Crystal & Space group & System & Method & Remark & Result \\
\hline
Ba2PdAuP2 & P-6m2 & at 6 GPa & DFT-r2SCAN & - & lowest optical phonon at the zone centre (negative if imaginary) 71.99 cm⁻¹ \\
IrLaMgGe2 & I-4m2 & - & DFT-PBEsol & - & lowest optical phonon at the zone centre (negative if imaginary) 91.96 cm⁻¹; resistivity from phonons at 300 K (in the basal plane) 33.42 μΩ cm; resistivity from phonons at 300 K (along c) 30.00 μΩ cm; electron-phonon coupling constant λ 0.271; electrons' mean free path at 300 K 7.381 nm \\
W2Ta2Se6TeS & Cm & - & HSE06+D3(BJ) & - & density of states within about 0.4 eV of the Fermi level 0.278 states/eV per atom \\
PbLu2Br2 & R-3m & - & rVV10 & - & volume 30.5 Å³/atom \\
Zn2LiNaI6 & Cm & - & DFT-r2SCAN & - & lowest optical phonon at the zone centre (negative if imaginary) 24.89 cm⁻¹; mean electronic relative permittivity 3.825; long-wavelength refractive index (mean over directions) 1.956 \\
PdY3Mg3Si2 & P-62m & - & optB88-vdW & - & density of states within about 0.2 eV of the Fermi level 0.416 states/eV per atom \\
SrMgCu2Zn2 & P-3m1 & - & PET-OMAD-S (machine-learned potential) & without LO-TO splitting & top optical phonon 251 cm-1 \\
MgSbSeSI & C2/m & - & vdW-DF & - & energy of mixing from MgSbSe2I and MgSbS2I in the C2/m structure 1.252 meV/atom \\
PoAlGaO4 & I-4m2 & - & BLYP & doubtful & mean electronic relative permittivity 3.662; long-wavelength refractive index (mean over directions) 1.914 \\
V2Cu2MgBaO8 & P-3 & - & r²SCAN+D3(BJ)-ATM & doubtful & mean electron mass 6.62 m_e \\
Zn4Cs4As3P & Imm2 & - & MACE-MPA-0 (machine-learned potential) & - & energy of formation -0.43 eV/atom \\
Au9V2Nb & P-3m1 & - & DFT-HSE06 & - & calculated band gap 0.00 eV \\
InAl2GaBAs5 & Cm & +2% biaxial strain in the (001) plane & DFT-HSE06 & - & calculated band gap 1.25 eV \\
ScMgTlCl6 & P312 & - & DFT (LDA) & doubtful & mean electron mass 1.87 m_e \\
Ru2WGe & P4/mmm & - & r²SCAN+D3(BJ)-ATM+SOC & - & volume 14.0 Å³/atom \\
ZrNa2As2 & P-3m1 & - & DFT-r2SCAN & - & volume 22.9 Å³/atom \\
Al2PtNb & P4/mmm & uniaxially strained by -0.75% along [001] & SCAN & doubtful: it relaxed to a cell whose proportions differ from the given one's by over 8% & calculated band gap 0.00 eV \\
SnVS3Te & P3m1 & - & r²SCAN+rVV10 & - & density of states within about 0.2 eV of the Fermi level 0.615 states/eV per atom; spin polarisation near the Fermi level 67.09 %; largest spin moment on one atom 1.484 μB \\
ZrMgN2 & R-3m & - & DFT-r2SCAN & - & calculated band gap 1.44 eV \\
InAg2 & Cmcm & biaxially strained by +1.5% in the (001) plane & DFT-r2SCAN & - & volume 19.2 Å³/atom \\
Rh3La2Ge & R-3m & biaxially strained by -1.5% in the (0001) plane & PET-OMat-S (machine-learned potential) & - & energy relative to the unstrained cell 4.246 meV/atom; mean in-plane stress, positive in tension -2.481 GPa \\
RhYC2 & Amm2 & uniaxially strained by +2% along [010], zero transverse strain & DFT-HSE06 & - & lowest optical phonon at the zone centre (negative if imaginary) 141.9 cm⁻¹ \\
MoW4Nb & Amm2 & - & DFT-HSE06 & - & volume 16.0 Å³/atom \\
wolframite-type scandium tantalate & - & biaxially strained by -0.75% in the (010) plane & DFT-PBEsol & without LO-TO splitting & top optical phonon 823 cm-1 \\